First-principles data

rev-vdW-DF2//r2SCAN+rVV10 predicts that the reaction C4H9S* + H2 → BuSH + H* at a full inhibitor layer of butanethiol (bound by BuSH → C4H9S* + ½ H2; 5.7 per nm²) on pristine Ru(0001) (1.57 nm² cell) (remark: r2SCAN+rVV10 missed its lab check on layers' densities and losses) has a reaction energy (from the separated reactants to the adsorbed products) of 0.58 eV, a reaction energy (from the separated reactants to the separated products) of 1.49 eV and a desorption energy of the gaseous product of 0.91 eV. RPBE//rev-vdW-DF2 gives the reaction CH2C(CH)O* → CHCO* + CH2* on Cu(111) (remark: not checked against measurements) a reaction energy (each species adsorbed separately) of 0.17 eV. RPBE//rev-vdW-DF2 gives the dissociation of adsorbed CH$_{3}$CC into adsorbed CH$_{2}$CC and H on Mo(110) (remark: not checked against measurements) a reaction energy (each species adsorbed separately) of 0.28 eV. optB88-vdW//rev-vdW-DF2 gives AlH(CH$_{3}$)Cl* dissociation to AlH(CH$_{3}$)* + Cl* on the (110) face of the γ phase of TiAl, Al-terminated (remark: this method puts whole depositions too far uphill) a reaction energy (each species adsorbed separately) of 0.20 eV. ωB97M-V//r2SCAN+rVV10 predicts that the reaction O-H* + RuCpEt(CO)2 → O-Ru(C5H5)(CO)2* + C2H6 (RuCpEt(CO)2 = dicarbonyl(cyclopentadienyl)(ethyl)ruthenium) at a full inhibitor layer of bis(dimethylamino)dimethylsilane (bound by SiMe2(NMe2)2 + H* → SiC4H12N* + C2H7N; 0.7 per nm²) on SiOCH model surface of methylated a-SiO$_{2}$ (2.8 Si-CH$_{3}$/nm², 1.4 OH/nm²) (1.45 nm² cell) (remark: not checked against measurements; one patch of a glass that a learned potential made; the slab may have a lower form) has a reaction energy (from the separated reactants to the adsorbed products) of -0.38 eV. RPBE//rev-vdW-DF2 gives the reaction Ru(EtCp)* → Ru* + (EtCp)* on Ru/Si-terminated CsCl-type RuSi(110) (remark: this method puts whole depositions too far uphill) a reaction energy (each species adsorbed separately) of 2.13 eV. HSE06-D3(BJ)//r2SCAN+rVV10 gives the reaction F* + H* → HF(g) (recombinative desorption) at neighbouring atoms of two dimers in one row (Ge-F and Ge-H) on 2×1-reconstructed Si(001), otherwise H-terminated (2.36 nm² cell) (remark: not checked against measurements; a state with two lone dangling bonds may have a lower, spin-polarized form) a reaction energy (to the separated products) of 1.94 eV, a reaction energy (to the adsorbed products, before desorption) of 1.65 eV and a desorption energy of the gaseous product of 0.29 eV. r2SCAN+rVV10//rev-vdW-DF2 predicts that decomposition of surface-bound Rh(cyclo-CH$_{2}$CH$_{2}$CHCHCH$_{2}$CHCHCH) to adsorbed Rh and adsorbed cyclo-CH$_{2}$CH$_{2}$CHCHCH$_{2}$CHCHCH on rhodium (111) (remark: this method puts whole depositions too far uphill; the slab's lower magnetic state isn't used) has a reaction energy (each species adsorbed separately) of -0.02 eV.